{"compound": "N–Y pair (neutral atoms, isolated)", "system": "lowest electronic state found, classical scattering, repulsive part of the potential, vs. center-of-mass energy", "method": "scalar-relativistic r²SCAN", "remark": "not checked against measurements", "momentum-transfer cross section (at 100 eV) [Å²]": 2.53, "momentum-transfer cross section (at 300 eV) [Å²]": 1.53, "momentum-transfer cross section (at 1000 eV) [Å²]": 0.723, "momentum-transfer cross section (at 3000 eV) [Å²]": 0.317}
{"compound": "Ge–Os pair (neutral atoms, isolated)", "system": "lowest electronic state found, classical scattering, repulsive part of the potential, vs. center-of-mass energy", "method": "scalar-relativistic PBE0", "remark": "not checked against measurements", "momentum-transfer cross section (at 100 eV) [Å²]": 4.60, "momentum-transfer cross section (at 300 eV) [Å²]": 2.97, "momentum-transfer cross section (at 1000 eV) [Å²]": 1.69, "momentum-transfer cross section (at 3000 eV) [Å²]": 0.951}
{"compound": "Cr–Hf pair (neutral atoms, isolated)", "system": "lowest electronic state found, classical scattering, repulsive part of the potential, vs. center-of-mass energy", "method": "scalar-relativistic MP2", "remark": "not checked against measurements; less sure, as one determinant describes the pair poorly; far from CCSD(T), as second order isn't enough", "momentum-transfer cross section (at 100 eV) [Å²]": 3.72, "momentum-transfer cross section (at 300 eV) [Å²]": 2.50, "momentum-transfer cross section (at 1000 eV) [Å²]": 1.47, "momentum-transfer cross section (at 3000 eV) [Å²]": 0.806}
{"compound": "H–Hf pair (neutral atoms, isolated)", "system": "lowest electronic state found, classical scattering, repulsive part of the potential, vs. center-of-mass energy", "method": "scalar-relativistic CCSD(T)", "remark": "not checked against measurements", "momentum-transfer cross section (at 100 eV) [Å²]": 1.16, "momentum-transfer cross section (at 300 eV) [Å²]": 0.567, "momentum-transfer cross section (at 1000 eV) [Å²]": 0.221, "momentum-transfer cross section (at 3000 eV) [Å²]": 0.0820}
{"compound": "V–Te pair (neutral atoms, isolated)", "system": "lowest electronic state found, classical scattering, repulsive part of the potential, vs. center-of-mass energy", "method": "scalar-relativistic MP2", "remark": "not checked against measurements", "momentum-transfer cross section (at 100 eV) [Å²]": 4.66, "momentum-transfer cross section (at 300 eV) [Å²]": 2.87, "momentum-transfer cross section (at 1000 eV) [Å²]": 1.47, "momentum-transfer cross section (at 3000 eV) [Å²]": 0.763}
{"compound": "Ne–Hg pair (neutral atoms, isolated)", "system": "lowest electronic state found, classical scattering, repulsive part of the potential, vs. center-of-mass energy", "method": "scalar-relativistic Hartree-Fock", "remark": "not checked against measurements", "momentum-transfer cross section (at 100 eV) [Å²]": 3.73, "momentum-transfer cross section (at 300 eV) [Å²]": 2.21, "momentum-transfer cross section (at 1000 eV) [Å²]": 1.13, "momentum-transfer cross section (at 3000 eV) [Å²]": 0.558}
{"compound": "Mo–Hg pair (neutral atoms, isolated)", "system": "lowest electronic state found, classical scattering, repulsive part of the potential, vs. center-of-mass energy", "method": "scalar-relativistic r²SCAN", "remark": "not checked against measurements", "momentum-transfer cross section (at 100 eV) [Å²]": 5.49, "momentum-transfer cross section (at 300 eV) [Å²]": 3.52, "momentum-transfer cross section (at 1000 eV) [Å²]": 2.05, "momentum-transfer cross section (at 3000 eV) [Å²]": 1.15}
{"compound": "an isolated pair of neutral Be and Br atoms", "system": "lowest electronic state found, classical scattering by the repulsive part of the potential, by centre-of-mass energy", "method": "scalar-relativistic MP2", "remark": "not checked against measurements", "momentum-transfer cross section (at 100 eV) [Å²]": 2.19, "momentum-transfer cross section (at 300 eV) [Å²]": 1.11, "momentum-transfer cross section (at 1000 eV) [Å²]": 0.475, "momentum-transfer cross section (at 3000 eV) [Å²]": 0.181}
{"compound": "F–Re pair (neutral atoms, isolated)", "system": "lowest electronic state found, classical scattering, repulsive part of the potential, vs. center-of-mass energy", "method": "scalar-relativistic r²SCAN", "remark": "not checked against measurements", "momentum-transfer cross section (at 100 eV) [Å²]": 2.91, "momentum-transfer cross section (at 300 eV) [Å²]": 1.82, "momentum-transfer cross section (at 1000 eV) [Å²]": 0.980, "momentum-transfer cross section (at 3000 eV) [Å²]": 0.485}
{"compound": "Hf–Pt pair (neutral atoms, isolated)", "system": "lowest electronic state found, classical scattering, repulsive part of the potential, vs. center-of-mass energy", "method": "scalar-relativistic CCSD(T)", "remark": "not checked against measurements", "momentum-transfer cross section (at 100 eV) [Å²]": 5.16, "momentum-transfer cross section (at 300 eV) [Å²]": 3.53}
{"compound": "Ge–In pair (neutral atoms, isolated)", "system": "lowest electronic state found, classical scattering, repulsive part of the potential, vs. center-of-mass energy", "method": "scalar-relativistic MP2", "remark": "not checked against measurements", "momentum-transfer cross section (at 100 eV) [Å²]": 4.48, "momentum-transfer cross section (at 300 eV) [Å²]": 2.91}
{"compound": "Xe–La pair (neutral atoms, isolated)", "system": "lowest electronic state found, classical scattering, repulsive part of the potential, vs. center-of-mass energy", "method": "scalar-relativistic LDA", "remark": "not checked against measurements", "momentum-transfer cross section (at 100 eV) [Å²]": 6.75, "momentum-transfer cross section (at 300 eV) [Å²]": 4.06, "momentum-transfer cross section (at 1000 eV) [Å²]": 2.17, "momentum-transfer cross section (at 3000 eV) [Å²]": 1.14}
{"compound": "Se–Tl pair (neutral atoms, isolated)", "system": "lowest electronic state found, classical scattering, repulsive part of the potential, vs. center-of-mass energy", "method": "scalar-relativistic r²SCAN", "remark": "not checked against measurements", "momentum-transfer cross section (at 100 eV) [Å²]": 5.04, "momentum-transfer cross section (at 300 eV) [Å²]": 3.29, "momentum-transfer cross section (at 1000 eV) [Å²]": 1.89, "momentum-transfer cross section (at 3000 eV) [Å²]": 1.04}
{"compound": "Li–Mg pair (neutral atoms, isolated)", "system": "lowest electronic state found, classical scattering, repulsive part of the potential, vs. center-of-mass energy", "method": "scalar-relativistic ωB97M-V", "remark": "not checked against measurements", "momentum-transfer cross section (at 100 eV) [Å²]": 1.31, "momentum-transfer cross section (at 300 eV) [Å²]": 0.593, "momentum-transfer cross section (at 1000 eV) [Å²]": 0.184, "momentum-transfer cross section (at 3000 eV) [Å²]": 0.0558}
{"compound": "Br–Pt pair (neutral atoms, isolated)", "system": "lowest electronic state found, classical scattering, repulsive part of the potential, vs. center-of-mass energy", "method": "scalar-relativistic MP2", "remark": "not checked against measurements", "momentum-transfer cross section (at 100 eV) [Å²]": 4.83, "momentum-transfer cross section (at 300 eV) [Å²]": 3.22, "momentum-transfer cross section (at 1000 eV) [Å²]": 1.84, "momentum-transfer cross section (at 3000 eV) [Å²]": 1.02}
{"compound": "Na–Br pair (neutral atoms, isolated)", "system": "lowest electronic state found, classical scattering, repulsive part of the potential, vs. center-of-mass energy", "method": "scalar-relativistic ωB97M-V", "remark": "not checked against measurements", "momentum-transfer cross section (at 100 eV) [Å²]": 3.10, "momentum-transfer cross section (at 300 eV) [Å²]": 1.78, "momentum-transfer cross section (at 1000 eV) [Å²]": 0.881, "momentum-transfer cross section (at 3000 eV) [Å²]": 0.399}
{"compound": "Be–Ne pair (neutral atoms, isolated)", "system": "lowest electronic state found, classical scattering, repulsive part of the potential, vs. center-of-mass energy", "method": "scalar-relativistic CCSD(T)", "remark": "not checked against measurements", "momentum-transfer cross section (at 100 eV) [Å²]": 1.24, "momentum-transfer cross section (at 300 eV) [Å²]": 0.610, "momentum-transfer cross section (at 1000 eV) [Å²]": 0.199, "momentum-transfer cross section (at 3000 eV) [Å²]": 0.0628}
{"compound": "Co–Ir pair (neutral atoms, isolated)", "system": "lowest electronic state found, classical scattering, repulsive part of the potential, vs. center-of-mass energy", "method": "scalar-relativistic PBE0", "remark": "not checked against measurements", "momentum-transfer cross section (at 100 eV) [Å²]": 4.04, "momentum-transfer cross section (at 300 eV) [Å²]": 2.68, "momentum-transfer cross section (at 1000 eV) [Å²]": 1.57, "momentum-transfer cross section (at 3000 eV) [Å²]": 0.888}
{"compound": "B–Sb pair (neutral atoms, isolated)", "system": "lowest electronic state found, classical scattering, repulsive part of the potential, vs. center-of-mass energy", "method": "scalar-relativistic Hartree-Fock", "remark": "not checked against measurements", "momentum-transfer cross section (at 100 eV) [Å²]": 2.72, "momentum-transfer cross section (at 300 eV) [Å²]": 1.50, "momentum-transfer cross section (at 1000 eV) [Å²]": 0.697, "momentum-transfer cross section (at 3000 eV) [Å²]": 0.294}
{"compound": "an isolated pair of neutral Xe and Os atoms", "system": "lowest electronic state found, classical scattering by the repulsive part of the potential, by centre-of-mass energy", "method": "scalar-relativistic Hartree-Fock", "remark": "not checked against measurements", "momentum-transfer cross section (at 100 eV) [Å²]": 5.98, "momentum-transfer cross section (at 300 eV) [Å²]": 3.88, "momentum-transfer cross section (at 1000 eV) [Å²]": 2.22, "momentum-transfer cross section (at 3000 eV) [Å²]": 1.24}
{"compound": "Ar–Ga pair (neutral atoms, isolated)", "system": "lowest electronic state found, classical scattering, repulsive part of the potential, vs. center-of-mass energy", "method": "scalar-relativistic CCSD(T)", "remark": "not checked against measurements", "momentum-transfer cross section (at 100 eV) [Å²]": 3.59, "momentum-transfer cross section (at 300 eV) [Å²]": 2.03, "momentum-transfer cross section (at 1000 eV) [Å²]": 1.03}
{"compound": "Ca–Ru pair (neutral atoms, isolated)", "system": "lowest electronic state found, classical scattering, repulsive part of the potential, vs. center-of-mass energy", "method": "scalar-relativistic ωB97M-V", "remark": "not checked against measurements", "momentum-transfer cross section (at 100 eV) [Å²]": 3.75, "momentum-transfer cross section (at 300 eV) [Å²]": 2.39, "momentum-transfer cross section (at 1000 eV) [Å²]": 1.32, "momentum-transfer cross section (at 3000 eV) [Å²]": 0.655}
{"compound": "Be–Au pair (neutral atoms, isolated)", "system": "lowest electronic state found, classical scattering, repulsive part of the potential, vs. center-of-mass energy", "method": "scalar-relativistic ωB97M-V", "remark": "not checked against measurements", "momentum-transfer cross section (at 100 eV) [Å²]": 2.51, "momentum-transfer cross section (at 300 eV) [Å²]": 1.42, "momentum-transfer cross section (at 1000 eV) [Å²]": 0.658, "momentum-transfer cross section (at 3000 eV) [Å²]": 0.290}
{"compound": "an isolated pair of neutral Fe and Co atoms", "system": "lowest electronic state found, classical scattering by the repulsive part of the potential, by centre-of-mass energy", "method": "scalar-relativistic CCSD(T)", "remark": "not checked against measurements; less sure, as one determinant describes the pair poorly", "momentum-transfer cross section (at 100 eV) [Å²]": 2.96, "momentum-transfer cross section (at 300 eV) [Å²]": 1.88, "momentum-transfer cross section (at 1000 eV) [Å²]": 1.03, "momentum-transfer cross section (at 3000 eV) [Å²]": 0.550}
{"compound": "Xe–Ta pair (neutral atoms, isolated)", "system": "lowest electronic state found, classical scattering, repulsive part of the potential, vs. center-of-mass energy", "method": "scalar-relativistic CCSD(T)", "remark": "not checked against measurements", "momentum-transfer cross section (at 100 eV) [Å²]": 6.03, "momentum-transfer cross section (at 300 eV) [Å²]": 3.80, "momentum-transfer cross section (at 1000 eV) [Å²]": 2.14}
{"compound": "an isolated pair of neutral La and Lu atoms", "system": "lowest electronic state found, classical scattering by the repulsive part of the potential, by centre-of-mass energy", "method": "scalar-relativistic r²SCAN", "remark": "not checked against measurements", "momentum-transfer cross section (at 100 eV) [Å²]": 5.57, "momentum-transfer cross section (at 300 eV) [Å²]": 3.63, "momentum-transfer cross section (at 1000 eV) [Å²]": 2.09, "momentum-transfer cross section (at 3000 eV) [Å²]": 1.18}
{"compound": "Mo–Tc pair (neutral atoms, isolated)", "system": "lowest electronic state found, classical scattering, repulsive part of the potential, vs. center-of-mass energy", "method": "scalar-relativistic LDA", "remark": "not checked against measurements", "momentum-transfer cross section (at 100 eV) [Å²]": 4.28, "momentum-transfer cross section (at 300 eV) [Å²]": 2.94, "momentum-transfer cross section (at 1000 eV) [Å²]": 1.74, "momentum-transfer cross section (at 3000 eV) [Å²]": 0.927}
{"compound": "an isolated pair of neutral Na and Ar atoms", "system": "lowest electronic state found, classical scattering by the repulsive part of the potential, by centre-of-mass energy", "method": "scalar-relativistic ωB97M-V", "remark": "not checked against measurements", "momentum-transfer cross section (at 100 eV) [Å²]": 2.85, "momentum-transfer cross section (at 300 eV) [Å²]": 1.45, "momentum-transfer cross section (at 1000 eV) [Å²]": 0.670, "momentum-transfer cross section (at 3000 eV) [Å²]": 0.268}
{"compound": "Si–Br pair (neutral atoms, isolated)", "system": "lowest electronic state found, classical scattering, repulsive part of the potential, vs. center-of-mass energy", "method": "scalar-relativistic r²SCAN", "remark": "not checked against measurements", "momentum-transfer cross section (at 100 eV) [Å²]": 3.65, "momentum-transfer cross section (at 300 eV) [Å²]": 2.05, "momentum-transfer cross section (at 1000 eV) [Å²]": 1.01, "momentum-transfer cross section (at 3000 eV) [Å²]": 0.469}
{"compound": "C–Ni pair (neutral atoms, isolated)", "system": "lowest electronic state found, classical scattering, repulsive part of the potential, vs. center-of-mass energy", "method": "scalar-relativistic ωB97M-V", "remark": "not checked against measurements", "momentum-transfer cross section (at 100 eV) [Å²]": 1.78, "momentum-transfer cross section (at 300 eV) [Å²]": 1.06, "momentum-transfer cross section (at 1000 eV) [Å²]": 0.507, "momentum-transfer cross section (at 3000 eV) [Å²]": 0.209}
{"compound": "K–Xe pair (neutral atoms, isolated)", "system": "lowest electronic state found, classical scattering, repulsive part of the potential, vs. center-of-mass energy", "method": "scalar-relativistic ωB97M-V", "remark": "not checked against measurements", "momentum-transfer cross section (at 100 eV) [Å²]": 5.38, "momentum-transfer cross section (at 300 eV) [Å²]": 3.05, "momentum-transfer cross section (at 1000 eV) [Å²]": 1.47, "momentum-transfer cross section (at 3000 eV) [Å²]": 0.718}
{"compound": "an isolated pair of neutral Zr and I atoms", "system": "lowest electronic state found, classical scattering by the repulsive part of the potential, by centre-of-mass energy", "method": "scalar-relativistic r²SCAN", "remark": "not checked against measurements", "momentum-transfer cross section (at 100 eV) [Å²]": 5.80, "momentum-transfer cross section (at 300 eV) [Å²]": 3.56, "momentum-transfer cross section (at 1000 eV) [Å²]": 1.91, "momentum-transfer cross section (at 3000 eV) [Å²]": 1.02}